{"formula": "Cs3SnPb2I9", "sg": "P-3m1, No. 164", "xc": "HSEsol", "remark": "doubtful: it includes the strain energy of another functional's geometry", "excess enthalpy over a mechanical mixture of Pm-3m CsSnI3 and Pm-3m CsPbI3 [meV/atom]": 0.349}